DFT results

| crystal | symmetry | functional | minimum optical phonon frequency ω$_{min}$ at the Γ point (imaginary modes negative) [1/cm] |
|---|---|---|---|
| AuNi$_2$InSn$_4$ | P$\bar{3}$m1 | MACE-MPA-0 (machine-learned potential) | 48.88 |
| Ag8Al | I4/mmm | EAM (force field) | 89.55 |